Computed values

compound	space group	case	method	remark	bulk modulus [GPa]
GaSbAl4N2P4	Cm	-	PET-OMAD-S (machine-learned potential)	-	91
CaNaSbCl6	P312	-	PET-OMat-S (machine-learned potential)	-	16
Mg4Na2Cs2Sb3As	I4mm	-	HSE06 hybrid DFT	-	18
GaCoRuZr	F-43m	-	MACE-MPA-0 (machine-learned potential)	-	187
Fe6Pd	C2/m	-	PET-OMat-S (machine-learned potential)	-	156
NpP	P63/mmc	-	r2SCAN meta-GGA	doubtful: it relaxed to a cell whose proportions differ from the given one's by over 8%	74
Nb4Cu	Fmmm	-	MACE-MPA-0 (machine-learned potential)	-	161
TaGe2	P4/nmm	-	DFT (PBEsol)	-	158
Bi3Tl4Sb	I4/mmm	-	r2SCAN meta-GGA	-	40
Hg3STe2	P3m1	-	PET-OMAD-S (machine-learned potential)	-	44
Ag6TaMg	P4/mmm	lattice fixed to that of MgTaPd6	HSE06 hybrid DFT	-	214
HgPb3SSe3	Cm	-	DFT (PBEsol)	-	34
Zn4Rh4MgLi3	Cm	-	DFT (PBEsol)	-	113
MgRuBa2N	P4/mmm	-	HSE06 hybrid DFT	-	53
Mg2SrAs2O8	P-3	-	MACE-MPA-0 (machine-learned potential)	-	65
IrMnP	P-62m	-	r2SCAN meta-GGA	-	167
PbSb2S4	R-3m	-	rev-vdW-DF2	-	39
Ba2CoNiSb2	P-6m2	-	MACE-MPA-0 (machine-learned potential)	-	45
WC2	R-3m	-	r2SCAN meta-GGA	-	389
GaBa4	I4/m	-	PET-OMAD-S (machine-learned potential)	-	11
Hg4S3Se	P3m1	-	SevenNet-l3i5 (machine-learned potential)	-	47
SiMnSe4	C2/m	lattice fixed to that of TiMnSe4	r2SCAN+rVV10	-	34
Ga3Sc6Cd2Mg	C2/m	-	r2SCAN meta-GGA	-	76
SnNiAu2	P4/mmm	-	DFT (PBEsol)	-	134